Calculated properties

Crystal & Space group & System & Theory & Remark & Result \\
\hline
B2 LuPd & - & - & r²SCAN + Boltzmann transport with electron-phonon scattering & this method missed its lab check on Hall coefficients for a constant mean free path & ordinary weak-field Hall coefficient at 295 K (negative if electron-like) -0.662 ×10⁻¹⁰ m³/C; phonon-limited Hall mobility at 295 K 8.5 cm²/(V s) \\
C40 NbGe2 & - & r2SCAN structure & LAK + Boltzmann transport with a constant relaxation time & the same calculation in r2SCAN missed its lab check on Hall coefficients for a constant mean free path & ordinary weak-field Hall coefficient at 295 K (negative if electron-like) (field along a) 1.22 ×10⁻¹⁰ m³/C; ordinary weak-field Hall coefficient at 295 K (negative if electron-like) (field along c) 1.71 ×10⁻¹⁰ m³/C; ordinary weak-field Hall coefficient at 295 K (negative if electron-like) (averaged over directions) 1.38 ×10⁻¹⁰ m³/C \\
LaRh3 & P6_3/mmc, #194 & r2SCAN structure & r²SCAN + Boltzmann transport with a constant relaxation time & this method missed its lab check on Hall coefficients for a constant mean free path & ordinary weak-field Hall coefficient at 295 K (negative if electron-like) (field along a) -2.27 ×10⁻¹⁰ m³/C; ordinary weak-field Hall coefficient at 295 K (negative if electron-like) (field along c) 1.40 ×10⁻¹⁰ m³/C; ordinary weak-field Hall coefficient at 295 K (negative if electron-like) (averaged over directions) -1.05 ×10⁻¹⁰ m³/C \\
Nb & - & - & RPBE + Boltzmann transport with electron-phonon scattering & the same calculation in r2SCAN missed its lab check on Hall coefficients for a constant mean free path; the phonons aren't converged & ordinary weak-field Hall coefficient at 295 K (negative if electron-like) 0.877 ×10⁻¹⁰ m³/C; phonon-limited Hall mobility at 295 K 5.0 cm²/(V s) \\
ZrRuP & Pnma & r2SCAN structure, axes b < a < c & HSE06 + Boltzmann transport with a constant relaxation time & the same calculation in r2SCAN missed its lab check on Hall coefficients for a constant mean free path & ordinary weak-field Hall coefficient at 295 K (negative if electron-like) (field along a) -0.687 ×10⁻¹⁰ m³/C; ordinary weak-field Hall coefficient at 295 K (negative if electron-like) (field along b) 0.511 ×10⁻¹⁰ m³/C; ordinary weak-field Hall coefficient at 295 K (negative if electron-like) (field along c) -0.380 ×10⁻¹⁰ m³/C; ordinary weak-field Hall coefficient at 295 K (negative if electron-like) (averaged over directions) -0.186 ×10⁻¹⁰ m³/C \\
SrAu3Ge & P4/nmm, #129 & r2SCAN structure & r²SCAN + Boltzmann transport with a constant relaxation time & this method missed its lab check on Hall coefficients for a constant mean free path & ordinary weak-field Hall coefficient at 295 K (negative if electron-like) (field along a) -1.85 ×10⁻¹⁰ m³/C; ordinary weak-field Hall coefficient at 295 K (negative if electron-like) (field along c) -2.12 ×10⁻¹⁰ m³/C; ordinary weak-field Hall coefficient at 295 K (negative if electron-like) (averaged over directions) -1.94 ×10⁻¹⁰ m³/C \\
Sr3Al2Ge2 & Immm, #71 & r2SCAN structure, axes a < b < c & r²SCAN + Boltzmann transport with a constant mean free path & this method missed its lab check; so anisotropic that a polycrystal's value can lie far from the mean & ordinary weak-field Hall coefficient at 295 K (negative if electron-like) (field along a) 0.122 ×10⁻¹⁰ m³/C; ordinary weak-field Hall coefficient at 295 K (negative if electron-like) (field along b) 1.62 ×10⁻¹⁰ m³/C; ordinary weak-field Hall coefficient at 295 K (negative if electron-like) (field along c) 4.58 ×10⁻¹⁰ m³/C; ordinary weak-field Hall coefficient at 295 K (negative if electron-like) (averaged over directions) 2.11 ×10⁻¹⁰ m³/C \\
BaRhIn2 & Cmcm & r2SCAN structure, axes a < c < b & r²SCAN with spin–orbit coupling + Boltzmann transport with a constant relaxation time & the same calculation in r2SCAN missed its lab check on Hall coefficients for a constant mean free path & ordinary weak-field Hall coefficient at 295 K (negative if electron-like) (field along a) -0.216 ×10⁻¹⁰ m³/C; ordinary weak-field Hall coefficient at 295 K (negative if electron-like) (field along b) 5.38 ×10⁻¹⁰ m³/C; ordinary weak-field Hall coefficient at 295 K (negative if electron-like) (field along c) 2.31 ×10⁻¹⁰ m³/C; ordinary weak-field Hall coefficient at 295 K (negative if electron-like) (averaged over directions) 2.49 ×10⁻¹⁰ m³/C \\
C11b Zr2Pd & - & r2SCAN structure & LAK + Boltzmann transport with a constant relaxation time & the same calculation in r2SCAN missed its lab check on Hall coefficients for a constant mean free path & ordinary weak-field Hall coefficient at 295 K (negative if electron-like) (field along a) 2.10 ×10⁻¹⁰ m³/C; ordinary weak-field Hall coefficient at 295 K (negative if electron-like) (field along c) -2.43 ×10⁻¹⁰ m³/C; ordinary weak-field Hall coefficient at 295 K (negative if electron-like) (averaged over directions) 0.588 ×10⁻¹⁰ m³/C \\
Zr5ZnSn3 & P6_3/mcm, #193 & r2SCAN structure & LAK + Boltzmann transport with a constant relaxation time & the same calculation in r2SCAN missed its lab check on Hall coefficients for a constant mean free path; so anisotropic that a polycrystal's value can lie far from the mean & ordinary weak-field Hall coefficient at 295 K (negative if electron-like) (field along a) -2.59 ×10⁻¹⁰ m³/C; ordinary weak-field Hall coefficient at 295 K (negative if electron-like) (field along c) 11.7 ×10⁻¹⁰ m³/C; ordinary weak-field Hall coefficient at 295 K (negative if electron-like) (averaged over directions) 2.17 ×10⁻¹⁰ m³/C \\
InMo6S8 & R-3 & r2SCAN structure & HSE06 + Boltzmann transport with a constant relaxation time & the same calculation in r2SCAN missed its lab check on Hall coefficients for a constant mean free path; the mean Hall coefficient's sign depends on the scattering that is assumed & ordinary weak-field Hall coefficient at 295 K (negative if electron-like) (field along a) 4.07 ×10⁻¹⁰ m³/C; ordinary weak-field Hall coefficient at 295 K (negative if electron-like) (field along c) 17.1 ×10⁻¹⁰ m³/C; ordinary weak-field Hall coefficient at 295 K (negative if electron-like) (averaged over directions) 8.40 ×10⁻¹⁰ m³/C \\
LuCoGa5 & P4/mmm, #123 & r2SCAN structure & r²SCAN with spin–orbit coupling + Boltzmann transport with a constant relaxation time & the same calculation in r2SCAN missed its lab check on Hall coefficients for a constant mean free path; the mean Hall coefficient's sign depends on the scattering that is assumed & ordinary weak-field Hall coefficient at 295 K (negative if electron-like) (field along a) 1.12 ×10⁻¹⁰ m³/C; ordinary weak-field Hall coefficient at 295 K (negative if electron-like) (field along c) -2.86 ×10⁻¹⁰ m³/C; ordinary weak-field Hall coefficient at 295 K (negative if electron-like) (averaged over directions) -0.208 ×10⁻¹⁰ m³/C \\